According to transition-state theory on r²SCAN+rVV10, the etch step *MoF3 + *F → MoF4(g) (the Mo is an adatom, and takes F from the terrace) on Mo(110) with 3.6 F per nm² on its terrace (1.12 nm² cell) (remark: not checked against measurements; a structure isn't fully relaxed; the products lie above the transition state) has a log10 of the rate constant for crossing the barrier (in s⁻¹) at 25 °C of 5.2, a log10 of the rate constant for crossing the barrier (in s⁻¹) at 250 °C of 8.5 and a log10 of the rate constant for crossing the barrier (in s⁻¹) at 600 °C of 10.2. According to optB88-vdW//rev-vdW-DF2, the reaction MoF6(g) + 7/2 SiH3N(CH3)2(g) → MoSi2(s) + 3/2 SiF4(g) + 7/2 CH3NCH2(g) + 7 H2(g) (remark: this method missed its lab check, putting depositions too far uphill) has a reaction energy without zero-point or thermal corrections of -2.39 eV, a Gibbs reaction energy at 200 °C, all gases at 1 bar each of -7.42 eV, a Gibbs reaction energy at 300 °C, all gases at 1 bar each of -8.29 eV and a Gibbs reaction energy at 400 °C, all gases at 1 bar each of -9.19 eV. According to r²SCAN+rVV10//rev-vdW-DF2, the reaction TaH3(cyclo[CCHCHCHCH])(Cp)* → TaH3(Cp)* + cyclo[CCHCHCHCH]* on Si-terminated TaSi2(10-12) (remark: the same calculation in rev-vdW-DF2 missed its lab check; the barrier may be too low, as DFT didn't follow the whole path) has a transition-state energy relative to the adsorbed reactant of 0.58 eV. According to HSE06 on r²SCAN geometries, a Ga atom (bonded to 4 O at 1.80 to 1.94 Å) in amorphous indium gallium zinc oxide with an atomic ratio of In:Ga:Zn = 1:4:1 (quenched sample no. 2, free of defects) (remark: such values missed their lab check; a learned potential made the glass; the sign means little, as η is near 1) has a nuclear quadrupole coupling constant C_Q of ⁷¹Ga of 23.5 MHz. According to CCSD(T)//ωB97X-D3(BJ), gaseous SiH3(Me-amd) (name: (N,N'-dimethylacetamidinato)silane) (remark: not checked against measurements; the ion is at best metastable) has an anion vertical electron detachment energy (VEDE) of 0.68 eV. According to r²SCAN on r²SCAN+rVV10 geometries, one H2O molecule in a-SiCN:H with 21 at.% H (modeled as Si46N32C26H28) (lowest-energy site in one cell, centered 2.05 Å from the nearest atom of the pristine glass, shortest H–H contact 2.00 Å) (remark: not checked against measurements; the glass is a bond-switching model; for the intact gas, which may also react with the glass) has an insertion energy (from the gas phase, negative when bound) of -0.48 eV. According to RPBE on r²SCAN geometries, solute Au atoms in HfN (Fm-3m) (chemical potentials bounded by the elemental phases or spontaneous vacancy formation, competing compounds not considered) (remark: the same calculation in r2SCAN missed its lab check) has a Q (V_Hf mechanism, equilibrium, Hf-rich, from the most stable site) of 4.33 eV, an activation energy for N-vacancy-mediated diffusion at equilibrium under Hf-rich conditions, referenced to the most stable site of 3.09 eV, an activation energy for Hf-vacancy-mediated diffusion at equilibrium under N-rich conditions, referenced to the most stable site of 2.92 eV and a Q (V_N mechanism, equilibrium, N-rich, from the most stable site) of 4.74 eV. At the scalar-relativistic r²SCAN level, an isolated neutral Na–W atom pair (most stable electronic state found) shows an energy of the next electron configuration found above the lowest at 0.25 Å separation of 0.77 eV, an energy of the next electron configuration found above the lowest at 0.3 Å separation of 0.58 eV, an energy of the next electron configuration found above the lowest at 0.35 Å separation of 0.82 eV, an energy of the next electron configuration found above the lowest at 0.6 Å separation of 0.09 eV, an energy of the next electron configuration found above the lowest at 0.7 Å separation of 0.53 eV and an energy of the next electron configuration found above the lowest at 0.8 Å separation of 0.13 eV. At the TASK on r²SCAN+rVV10 geometries level, a shorted capacitor of wurtzite AlN (0001) between Ti-ended TiN(111) electrodes (8 cation planes thick, rock-salt TiN strained to fit the film, abrupt single-domain model) (remark: the same calculation in HSE06 missed its lab check; sensitive to spin) shows an n-type Schottky barrier with polarisation pointing away from the interface of 2.73 eV, an electron Schottky barrier height with polarization pointing toward the interface of 3.25 eV, a Φ_p (P pointing away from the interface) of 3.29 eV and an E_F − E_V at the interface that the polarisation points towards of 2.77 eV. According to ωB97M-V without VV10//ωB97X-D3(BJ), gaseous Ru(cod)(CO)3 (name: tricarbonyl(1,5-cyclooctadiene)ruthenium) has a permanent dipole moment of 3.03 D. At the transition-state theory on HSE06-D3(BJ)//r²SCAN+rVV10 level, the reaction [C2H3O2]* + MoOF4 → F* + [C2H3O2]MoOF3* at a full inhibitor layer of acetic acid (bound by AcOH + OH* → C2H3O2* + H2O; 5.4 per nm²), less one molecule per cell, on amorphous Al2O3 with 7.2 OH per nm² (1.11 nm² cell, gas at 10 Pa) (remark: not checked against measurements; an unconfirmed saddle; in the adsorbed product the ligand only bridges to the surface; one patch of a glass that a learned potential made; the product can fall back, so it assumes a further step that takes 1 s; the reference layer relaxed to a lower form; the slab has a lower form; with estimated vibrations) shows a log10 of the net rate per site in s⁻¹ at 250 °C, ignoring competing reactions of -7.0, a log10 of the net rate per site in s⁻¹ at 400 °C, ignoring competing reactions of -8.6 and a log10 of the net rate per site in s⁻¹ at 550 °C, ignoring competing reactions of -9.6. According to HSE06 on r²SCAN+rVV10 geometries, a free-standing (112) slab of tetragonal (P42/nmc) HfO2 with 3 cation layers (orientation given in the axes of a 3.6 × 3.6 × 5.2 Å cell, both faces clean, constrained to its original symmetry) (remark: not checked against measurements; keeps its phase only while its symmetry is held) has a surface energy σ (mean of both faces) of 1.82 J m-2, a ΔE_tot w.r.t. the bulk P21/c phase of 1532.2 meV per cation and an abs(E_vac(top face) − E_vac(bottom face)) of 0.00 eV.